V_Si close to the interface between nitrided SiO2 and the polar faces of 4H-SiC, 5.8 Å into the 4H-SiC from interface 1, the Si face, (0001), of 4H-SiC against nitrided SiO2, at a site bonded to 4 C by HSE06 hybrid DFT (remark: one site in one model; the defect moves or rebonds away from this site; includes a wider rearrangement of the stack; this method missed its lab check) => transition level above valence band of 4H-SiC (+2/+1) 1.34 eV, transition level below conduction band of 4H-SiC (+2/+1) 1.79 eV, transition level above valence band of amorphous SiO2 (+2/+1) 3.84 eV, transition level below conduction band of amorphous SiO2 (+2/+1) 3.64 eV, transition level above valence band of 4H-SiC (+1/0) 1.96 eV, transition level below conduction band of 4H-SiC (+1/0) 1.17 eV